Simulation summary

Q: What does r2SCAN+rVV10 give for a surface Co atom (bonded to 9 Co, and to Cl of the adsorbate; 0.1 Å above the adsorbate-free surface's top heavy atom; one of 6 alike) beside the adsorbed product of the step SiH2Cl* → SiH2* + Cl* (earlier: SiH2Cl2 dissociates at its bond to Cl) on bare Co(0001) (coverage 1.19 per nm²) (remark: the product may have lower forms)?
A: The shortest bond length Co-Co is 2.39 Å, the longest bond length Co-Co is 2.54 Å and the bond length Co-Cl (to the adsorbate) is 2.34 Å.